{"formula": "zinc-blende gallium nitride", "sg": "F4̄3m", "xc": "PBEsol", "mh* (harmonic average over directions) [m0]": 0.353, "observed": "GaN (zincblende, wurtzite): hole mass 0.6 m_e (300 K)"}
{"formula": "InCdScO₄", "sg": "R3m", "xc": "PBEsol", "remark": "doubtful", "mh* (harmonic average over directions) [m0]": 1.583}
{"formula": "GaIn₃S₄", "sg": "P3m1", "case": "on the lattice of In3GaSe4", "xc": "PBE+D3(BJ)", "mh* (harmonic average over directions) [m0]": 0.481}
{"formula": "ScCu2InO4", "sg": "P-3m1", "case": "+2% uniaxial strain along [1-100]", "xc": "GLLB-SC", "remark": "doubtful", "mh* (harmonic average over directions) [m0]": 2.334}
{"formula": "In2GaP3", "sg": "Imm2", "case": "+1.5% uniaxial strain along [100]", "xc": "PBE+SOC", "mh* (harmonic average over directions) [m0]": 0.176}
{"formula": "CaSrTi2O6", "sg": "P4/mmm", "xc": "r²SCAN", "remark": "doubtful", "mh* (harmonic average over directions) [m0]": 1.155}
{"formula": "CdZnGeO4", "sg": "Pmma", "xc": "PBE", "remark": "doubtful", "mh* (harmonic average over directions) [m0]": 2.994}
{"formula": "Al4P3As", "sg": "I-42m", "case": "+0.5% biaxial strain in the (001) plane", "xc": "LDA", "mh* (harmonic average over directions) [m0]": 0.345, "ΔE vs. the undeformed cell [meV atom⁻¹]": 0.408, "average of the two in-plane principal stresses (tension taken as positive) [GPa]": 0.633}
{"formula": "Ti₂CaBaO₆", "sg": "Fm3̄m", "case": "-1.5% biaxial strain in the (111) plane", "xc": "vdW-DF-cx", "remark": "doubtful: the result may have an error that comes from the set-up or the analysis", "mh* (harmonic average over directions) [m0]": 1.159}
{"formula": "ZrSi₄C₅", "sg": "P3m1", "xc": "GFN1-xTB (tight binding)", "remark": "doubtful", "mh* (harmonic average over directions) [m0]": 2.025}
{"formula": "Zn₃HgCd₂Te₆", "sg": "P3m1", "xc": "PBE+D3(BJ)", "mh* (harmonic average over directions) [m0]": 0.155}
{"formula": "ZnMgO₂", "sg": "P3m1", "case": "-1.5% uniaxial strain along [0001]", "xc": "PBE+D3", "mh* (harmonic average over directions) [m0]": 1.077}